compound; symmetry; case; lab value; functional; remark; result
PtB3; P-6m2; -; -; r²SCAN; -; "theoretical density 10.64 g/cc; nearest-neighbor distance averaged over all atoms 1.829 Å; lattice parameter a 2.971 Å; c-axis lattice parameter 4.644 Å; avg. NN distance at the Pt site (8 neighbors) 2.310 Å"
Ta6ZnGa2Al3; No. 5; -; -; r²SCAN; -; "theoretical density 11.66 g/cc; nearest-neighbor distance averaged over all atoms 2.628 Å; lattice parameter a 8.897 Å; cell parameter along the b axis 10.44 Å; c-axis lattice parameter 5.142 Å; cell angle beta (conventional cell) 125.2 degrees"
IrAl; P4/mmm; -; IrAl (Pm-3m): density = 13.709 g/cm³ (X-ray); r²SCAN; -; "theoretical density 13.55 g/cc; nearest-neighbor distance averaged over all atoms 2.593 Å; lattice parameter a 2.996 Å; c-axis lattice parameter 2.991 Å; avg. NN distance at the Ir site (4 neighbors) 2.593 Å"
TaAu; No. 129; 4/4 superlattice; -; r²SCAN; -; "theoretical density 17.77 g/cc; nearest-neighbor distance averaged over all atoms 2.836 Å; lattice parameter a 3.393 Å; c-axis lattice parameter 12.27 Å; average bond length from Ta to its 8 closest atoms 2.858 Å; average bond length from Au to its 8 closest atoms 2.838 Å"
Cs2AgRhCl6; P-3m1; -; -; r²SCAN; -; "theoretical density 3.878 g/cc; nearest-neighbor distance averaged over all atoms 2.658 Å; lattice parameter a 7.215 Å; c-axis lattice parameter 6.547 Å; avg. NN distance at the Ag site (6 neighbors) 2.731 Å"
AlFeB2O6; R-3; -; -; HSE06; not the ground state; "theoretical density 3.948 g/cc; nearest-neighbor distance averaged over all atoms 1.495 Å; lattice parameter a 4.540 Å; c-axis lattice parameter 14.17 Å; avg. NN distance at the Al site (6 neighbors) 1.919 Å"
Li2ScAlO4; I-42m; -; -; r²SCAN; -; "theoretical density 2.872 g/cc; nearest-neighbor distance averaged over all atoms 1.849 Å; lattice parameter a 4.553 Å; c-axis lattice parameter 8.358 Å; avg. NN distance at the Sc site (8 neighbors) 2.546 Å"
BiGaTe3; Cmc21; -; -; r2SCAN+D3(BJ); -; "theoretical density 6.316 g/cc; nearest-neighbor distance averaged over all atoms 2.708 Å; lattice parameter a 4.296 Å; cell parameter along the b axis 23.07 Å; c-axis lattice parameter 7.020 Å; avg. NN distance at the Bi site (6 neighbors) 3.127 Å"
Pb4HgS3Se2; No. 160; -; -; HSE06; -; "theoretical density 8.005 g/cc; nearest-neighbor distance averaged over all atoms 2.893 Å; lattice parameter a 4.227 Å; c-axis lattice parameter 51.62 Å; avg. NN distance at the Hg site (6 neighbors) 2.873 Å"
PbGeO4; P-421m; -; -; r²SCAN; -; "theoretical density 8.263 g/cc; nearest-neighbor distance averaged over all atoms 1.936 Å; lattice parameter a 4.681 Å; c-axis lattice parameter 6.306 Å; avg. NN distance at the Pb site (6 neighbors) 2.147 Å"
Cs4BiSb3N4; Cm; -; -; r²SCAN; -; "theoretical density 4.321 g/cc; nearest-neighbor distance averaged over all atoms 2.485 Å; lattice parameter a 19.00 Å; cell parameter along the b axis 5.265 Å; c-axis lattice parameter 9.141 Å; cell angle beta (conventional cell) 102.5 degrees"
Li3ClIBr; No. 9; -; -; r²SCAN; -; "theoretical density 2.824 g/cc; nearest-neighbor distance averaged over all atoms 2.468 Å; lattice parameter a 7.211 Å; cell parameter along the b axis 12.59 Å; c-axis lattice parameter 7.205 Å; cell angle beta (conventional cell) 108.9 degrees"